{"compound": "ordered Ga0.5Al0.5Sb", "space_group": "P-4m2, tetragonal", "system": "C_Ga, an ordered alloy", "method": "DD-RSH-CAM", "remark": "spin-orbit coupling matters here, and is left out; this method missed its lab check", "(+/0) charge transition level above the VBM [eV]": 0.58, "(+/0) charge transition level below the CBM [eV]": 0.58, "(0/-) charge transition level above the VBM [eV]": 0.88, "(0/-) charge transition level below the CBM [eV]": 0.29}